Computed values

Within DFT-r2SCAN, GeSi2O6 (C2) is found to have a hole self-trapping energy of 0.77 eV and an ε_STH − ε_VBM of 2.18 eV.
Within DFT-r2SCAN, Na6O9S2 (Fm-3m) is found to have a hole self-trapping energy of 0.94 eV and an ε_STH − ε_VBM of 1.92 eV.
Within DFT-r2SCAN, VBO4 (I-4) is found to have a hole self-trapping energy of 0.47 eV and an ε_STH − ε_VBM of 1.19 eV.
Sc2W3O12 (Pbcn) was studied in DFT-r2SCAN, where its hole self-trapping energy equals 0.59 eV and its ε_STH − ε_VBM equals 1.52 eV.
Cs2C2O4 (Pbam) was studied in r2SCAN+rVV10, where its hole self-trapping energy equals 1.20 eV and its ε_STH − ε_VBM equals 3.03 eV.
SrCaO3 (P4/nmm) was studied in DFT-r2SCAN, where its hole self-trapping energy equals 0.44 eV and its ε_STH − ε_VBM equals 1.72 eV.
Within DFT-r2SCAN, Rb2GeBr4 (Pnma) is found to have a hole self-trapping energy of 1.00 eV and an ε_STH − ε_VBM of 2.36 eV.
Within DFT-r2SCAN, AlZnNa7Si3O12 (P1) is found to have a hole self-trapping energy of 1.09 eV and an ε_STH − ε_VBM of 2.28 eV.
Lu2SiO4(SO4) (I-4m2) was studied in DFT-r2SCAN, where its hole self-trapping energy equals 0.54 eV, its ε_STH − ε_VBM equals 1.71 eV and its depth of the small hole polaron state localised on oxygen equals 1.71 eV.
Within DFT-r2SCAN, Sc3O4F (Cmc2_1) is found to have a hole self-trapping energy of 0.73 eV and an ε_STH − ε_VBM of 1.98 eV.
Within DFT-r2SCAN, Pb2Ca7Ge7F48 (R3) is found to have a hole self-trapping energy of 1.47 eV and an ε_STH − ε_VBM of 3.11 eV.
Within DFT-r2SCAN, Fr2Si4O9 (P6_3/m) is found to have a hole self-trapping energy of 0.59 eV and an ε_STH − ε_VBM of 1.95 eV.
Sr10V6O25 (P-6) was studied in DFT-r2SCAN, where its hole self-trapping energy equals 0.85 eV and its ε_STH − ε_VBM equals 1.70 eV.
Within DFT-r2SCAN, rhombohedral LaAlO3 (R-3c) is found to have a hole self-trapping energy of 0.35 eV and an ε_STH − ε_VBM of 1.15 eV.
Within DFT-r2SCAN, Zn2NH2F3 (P2_1) is found to have a hole self-trapping energy of 1.03 eV and an ε_STH − ε_VBM of 2.42 eV.
Within DFT-r2SCAN, weberite-type TaY3O7 (C222_1) is found to have a hole self-trapping energy of 0.67 eV and an ε_STH − ε_VBM of 1.91 eV.
Within r2SCAN+rVV10, GaCl2F (Immm) is found to have a hole self-trapping energy of 0.91 eV, an ε_STH − ε_VBM of 2.36 eV and a hole polaron hopping barrier of 0.06 eV.
Pa3LiO8 (Pm-3m) was studied in DFT-r2SCAN, where its hole self-trapping energy equals 0.16 eV and its ε_STH − ε_VBM equals 0.68 eV.
Within DFT-r2SCAN, Ga2Ge2O7 (C2/c) is found to have a hole self-trapping energy of 1.01 eV and an ε_STH − ε_VBM of 2.59 eV.
WLi2O4 (Fd-3m) was studied in DFT-r2SCAN, where its hole self-trapping energy equals 0.62 eV and its ε_STH − ε_VBM equals 2.03 eV.
Within r2SCAN+rVV10, CsTeO2F (P2_1/c) is found to have a hole self-trapping energy of 0.97 eV and an ε_STH − ε_VBM of 2.42 eV.
BeRb2SiO4 (F-43m) was studied in DFT-r2SCAN, where its hole self-trapping energy equals 0.54 eV and its ε_STH − ε_VBM equals 1.44 eV.
Within DFT-r2SCAN, Na3LiGa3Ge3O13H (R3c) is found to have a hole self-trapping energy of 1.00 eV and an ε_STH − ε_VBM of 2.13 eV.
Within DFT-r2SCAN, SnRb2Si3O9 (P6_3/m) is found to have a hole self-trapping energy of 0.67 eV and an ε_STH − ε_VBM of 1.92 eV.